First-principles data

1. oxygen-vacancy–sulfur complex near the interface of an amorphous HfO2 film on amorphous In2O3, 0.0 Å into the amorphous HfO2 from interface 1: r2SCAN (remark: one site in one model; a lower state of another sort isn't counted; a lower structure may be missing; not checked against measurements) binding energy (positive if bound) relative to a free S atom (charge +2 before and after) 2.06 eV, binding energy (positive if bound) relative to a free S atom (Fermi level at the CBM of amorphous In2O3) 2.29 eV
2. S at an O vacancy near the interface of SiO2 with the polar faces of 4H-SiC, 0.9 Å into the amorphous SiO2 from interface 1, the Si face, (0001), of 4H-SiC against SiO2: r2SCAN (remark: one site in one model; its rebonding leaves an atom further out short of a bond; not checked against measurements) binding energy (positive if bound) relative to a free S atom (charge +2 before and after) 2.45 eV